Calculated properties

ordered Sn0.5Ge0.5Te [R3m, No. 160], (12-32)-oriented surface
functional: r2SCAN
surface energy σ: 0.3 J/m^2

Rb2Mo3O12Te [P31c, No. 159], (11-20)-oriented surface
functional: r2SCAN
remark: may be polar
surface energy σ: 0.5 J/m^2

cadmium diarsenide [I4122, No. 98], (411)-oriented surface
functional: r2SCAN+rVV10
surface energy σ: 0.7 J/m^2

ZrCuSiAs-type ZnLaAsO, (101)-oriented surface
functional: r2SCAN
surface energy σ: 0.8 J/m^2

V4HfO12 [Pbcn, No. 60], (101)-oriented surface
functional: r2SCAN
remark: perhaps lowered by a distortion
surface energy σ: 0.5 J/m^2

MoLu2O6 [P2/c, No. 13], (100)-oriented surface
functional: r2SCAN+U
surface energy σ: 1.2 J/m^2

Cr4AlNaO8 [F-43m, No. 216], (210)-oriented surface
functional: r2SCAN+U
remark: may be polar
surface energy σ: 1.5 J/m^2

SnHgSrBa [Amm2, No. 38], (015)-oriented surface
functional: r2SCAN
surface energy σ: 0.5 J/m^2

Be3CrN4 [P-43m], (110) surface, no spin
functional: r2SCAN
surface energy σ: 2.3 J/m^2

PoSe3 [P21/m], (102) surface
functional: r2SCAN+rVV10
remark: perhaps lowered by a distortion
surface energy σ: 0.3 J/m^2

CoFeSi2 [P21, No. 4], (001)-oriented surface
functional: r2SCAN
surface energy σ: 2.2 J/m^2

InNiSc2 [Fm-3m, No. 225], (111)-oriented surface, no spin
functional: PBEsol
surface energy σ: 1.2 J/m^2

In3MgSb3Te [R3m, No. 160], (10-11)-oriented surface
functional: r2SCAN+rVV10
surface energy σ: 0.6 J/m^2

NbHfBa2O6 [Fm-3m, No. 225], (210)-oriented surface
functional: PBEsol
surface energy σ: 1.4 J/m^2

SnRhMgSc [F-43m, No. 216], (100)-oriented surface
functional: r2SCAN
remark: may be polar
surface energy σ: 1.2 J/m^2

Au2Pd15La2 [R-3m, No. 166], (01-12)-oriented surface
functional: r2SCAN
surface energy σ: 1.5 J/m^2

ordered MgSn0.5Ge0.5N2 [Pmn21, No. 31], (010)-oriented surface
functional: r2SCAN
surface energy σ: 1.4 J/m^2

In3CuS4 [R3m, No. 160], (0001)-oriented surface
functional: r2SCAN
remark: may be polar
surface energy σ: 0.1 J/m^2

Na3CN5 [Pm-3m, No. 221], (100)-oriented surface
functional: r2SCAN
surface energy σ: 0.5 J/m^2

Pb3MoO6 [C2/c], (001) surface
functional: r2SCAN
surface energy σ: 0.1 J/m^2

TaNiIr [Pnma], (011) surface, no spin
functional: r2SCAN
surface energy σ: 2.7 J/m^2

TbAl2Ge2 [P-3m1], (01-11) surface
functional: r2SCAN
surface energy σ: 0.8 J/m^2

CoNb2B2 [P4/mbm, No. 127], (110)-oriented surface
functional: r2SCAN
surface energy σ: 3.2 J/m^2

KCs2SbF6 [I4/m, No. 87], (114)-oriented surface
functional: r2SCAN+rVV10
surface energy σ: 0.2 J/m^2

Nb5TcNi2B6 [Cm], (710) surface, no spin
functional: PBEsol
surface energy σ: 3.5 J/m^2

GeSi3 [Pna21], (121) surface
functional: r2SCAN
remark: may be polar
surface energy σ: 1.4 J/m^2

LaSbTe3 [Pnma], (101) surface
functional: r2SCAN+rVV10
surface energy σ: 0.4 J/m^2

AlZnAsTe [R3m, No. 160], (01-18)-oriented surface
functional: r2SCAN+rVV10
surface energy σ: 0.7 J/m^2

Al9GaNiMgTl2F36 [P-1, No. 2], (10-1)-oriented surface
functional: r2SCAN
remark: may be polar
surface energy σ: 0.9 J/m^2

SnGe [R-3m], (10-14) surface
functional: r2SCAN
surface energy σ: 0.8 J/m^2

β-tricadmium tellurate, (01-12)-oriented surface
functional: r2SCAN
surface energy σ: 1.0 J/m^2

CuB3P2S2 [P-4m2, No. 115], (110)-oriented surface
functional: r2SCAN
surface energy σ: 1.2 J/m^2